compound; functional; remark; enthalpy change of the reaction at 298 K [eV]
solid molybdenum formation via MoF6(g) + 3/2 CH3OH(g) → Mo(s) + 3/2 CO(g) + 6 HF(g); ωB97M(2) with measured sublimation enthalpies; the same calculation in ωB97M-V missed its lab check; 1.25